ZrSiO4 (I41/amd), Pb on Zr's site / DFT-HSE06 (remark: a charge may not be stable) / photoluminescence linewidth at 300 K for recombination of a valence-band hole with the defect in charge state -1 0.73 eV
one additional O atom incorporated in an amorphous Ni₅₅W₄₅ matrix, in one cell, at the most stable site, with nearby atoms W 2.07, W 2.07, Ni 2.09, W 2.09, W 2.23 Å away / DFT-r2SCAN (remark: a most stable site has a host atom moved to another place, and a lower one may have been missed; a learned potential made the glass) / q_Bader(O) -1.23 e / est. partial vol. of O 5.2 Å^3 / maximum host-atom displacement d_max (found for nickel) 3.25 angstrom
Cu2O (Pn-3m), Cl on O's site next to a vacancy of Cu, in its lowest form at each charge / DD-r²SCAN (remark: not checked against measurements) / relaxation volume for q = -1, EF at the VBM -6.5 Å^3 / relaxation volume for q = -1, EF at the CBM -9.8 Å^3
BeO (P6₃mc), wurtzite phase, under uniaxial tensile stress in the [21̄1̄0] direction / DFT-r2SCAN / strain energy at 1% tensile strain 0.8 meV per atom / strain energy at 2.5% tensile strain 5.2 meV per atom / strain energy at 5% tensile strain 19.6 meV per atom / strain energy at 7.5% tensile strain 41.8 meV per atom / strain energy at 10% tensile strain 70.3 meV per atom / strain energy at 12.5% tensile strain 103.7 meV per atom